[rev-vdW-DF2//r2SCAN+rVV10] Ru(EtCp)2 adsorbed on a free monolayer of WSe2, adsorbed as the whole molecule, 0.66 per square nanometre (remark: not checked against measurements): adsorbate binding energy E_b (more negative = stronger binding) = -0.63 eV
[r2SCAN+rVV10 on rescaled r2SCAN geometries] rhodium silicide (Pnma, No. 62), interstitial H (H_i) diffusion (remark: not checked against measurements): E_m (3D diffusion, without ZPE) = 0.47 eV, energy barrier to diffusion in 3D with zero-point vibrational energy from r2SCAN = 0.50 eV
[r2SCAN-D4/SMD//B3LYP-D4] aqueous reaction HF + Si(OH)2(NHSiH3)(OP(O)(OH)2) → SiH3(NH2) + SiF(OH)2(OP(O)(OH)2), purely implicit solvation in pure water, undissociated molecules at 1 M (remark: checked against only a few measurements; the continuum hydrates HF too weakly): Gibbs free energy of reaction at 25 °C = -68.1 kJ/mol
[HSE06] CuAu-I ordered In0.5Ga0.5As, Ir_Ga center, μ_tot(q = +1) = 1 μB, μ_tot(q = 0) = 2 μB (remark: the spin is unsure; such energies were too low in their lab check): vertical optical emission energy, conduction band to defect, charge +1 before capture = 0.08 eV, vertical photoionization energy for electron emission from charge state 0 = 0.38 eV, vertical emission energy for recombination of a valence band hole with the defect in charge state 0 = 0.25 eV, vertical absorption energy for exciting a valence band electron to the defect at charge +1 = 0.55 eV
[HSE06 on r2SCAN geometries] amorphous In-Ga-Zn oxide (In:Ga:Zn = 4:1:1), H atom (neighbours Ga at 1.79 Å (which has 4 O), Zn at 2.21 Å (4 O), In at 2.28 Å (5 O); nearest O at 2.48 and 2.54 Å) at an O vacancy holding one H (charge +1; as H on metal; the missing O was bonded to 2 In, 1 Ga and 1 Zn; nearest metals Ga at 2.0 Å, Zn at 2.2 Å, In at 2.4 Å, In at 2.6 Å and In at 2.8 Å) (remark: such values missed their lab check, which had only other elements; a learned potential made the glass): ²H NMR quadrupolar coupling parameter C_Q = 0.027 MHz, η (EFG) = 0.31
[rev-vdW-DF2//r2SCAN+rVV10] non-crystalline GaF3, reaction Ga* + 3 F* + Hhfac(g) → Ga vacancy + GaF2(hfac)(g) + HF(g) at a top Ga atom (originally bonded to 5 F), 1.39 nm^2 surface supercell (remark: r2SCAN+rVV10 missed its lab check on which materials etch; one site of one small amorphous model): net reaction energy per atom removed = 1.77 eV
[optB88-vdW//rev-vdW-DF2] reaction NbCp(CO)4* → Nb(cyclo[CCHCHCHCH])(CO)4* + H* on Si-terminated NbSi2(10-12) (remark: the same calculation in rev-vdW-DF2 missed its lab check; the surface itself rearranges; the barrier may be far too high, as the path may not begin at the reactant's lowest pose; only an estimate, as no saddle converged): activation energy (E_a) relative to the adsorbed reactant state = 0.90 eV, TS energy vs. gas-phase reactant = -0.59 eV
[HSE06-D3(BJ)//r2SCAN+rVV10] non-crystalline HfO2 with 6.7 surface OH groups per square nanometer, reaction O-H* + Hf(NMe2)4 → O-Hf(NMe2)3* + HNMe2 (Hf(NMe2)4 = tetrakis(dimethylamido)hafnium) at a full inhibitor layer of chlorotrimethylsilane (bound by SiMe3Cl + H* → SiC3H9* + HCl; 2.5 per nm²), simulation cell cross-section 1.19 nm² (remark: not checked against measurements; a surface atom is drawn up, over an unknown barrier; from a constrained structure, not a true saddle; one patch of a glass that a learned potential made; the true top may be higher): energy of the transition state with respect to the separated reactants = 0.57 eV, barrier height measured from the adsorbed state = 1.60 eV, TS energy on the inhibited surface relative to that on the uninhibited surface, each at its best site = 2.62 eV